Calculated properties

KTeCl6 (C2/c)
functional: DFT-HSE06
theoretical minimum direct band gap: 2.02 eV

K$_{3}$Ta$_{2}$TcO$_{8}$F (Cmcm, #63)
functional: DFT-HSE06
theoretical minimum direct band gap: 2.69 eV